First-principles data

crystal & symmetry & functional & compression modulus [GPa] \\
\hline
Ca7NdAl4Ta4O24 & No. 1 & r²SCAN+U & 193 \\
Tc3As (technetium arsenide) & No. 12 & PBEsol & 284 \\
intermetallic Sc2Pt & No. 62 & r2SCAN & 97 \\
Co4Al2CAs & No. 99 & r2SCAN & 175 \\
GaTeBr & No. 156 & r²SCAN+D4 & 21 \\
MgNiCu2Sb2 (magnesium nickel copper antimonide) & No. 24 & r²SCAN+rVV10 & 98 \\
Ni2Pd4Cu3In3 & P-1 & r2SCAN & 155 \\
KBiO3 (potassium bismuth oxide) & No. 163 & r2SCAN & 60 \\
DyOCl & R-3m & r2SCAN & 29 \\
Zr2S (zirconium sulfide) & No. 129 & r²SCAN+rVV10 & 116 \\
YPd6Sn & Fm-3m & LDA & 179 \\
Ni2GeTe & No. 160 & r2SCAN & 74 \\
Ti7O6N2 & No. 225 & r2SCAN & 233 \\
NiCu2N (nickel copper nitride) & No. 123 & r2SCAN & 137 \\
Pt2GaGe (platinum gallium germanide) & No. 14 & r2SCAN & 159 \\
Na2Th2Ir5Si5 (sodium thorium iridium silicide) & No. 129 & r²SCAN+rVV10 & 68 \\
Hf3ZrC3N & No. 186 & r2SCAN & 246 \\
In4PbBi2Te (indium lead bismuth telluride) & No. 99 & r²SCAN+rVV10 & 35 \\
Sr10Sb2Te7 & R-3m & r²SCAN+rVV10 & 33 \\
KNaCaNbAs3 & No. 62 & r2SCAN & 35 \\
AcP & Fm-3m & r2SCAN & 70 \\
Na4TeO5 & No. 2 & r²SCAN+rVV10 & 70 \\
GdGa18B5N24 & No. 1 & r2SCAN & 187 \\
Cs8Zr4Ti10TaSiAsO35 & No. 1 & r2SCAN & 51 \\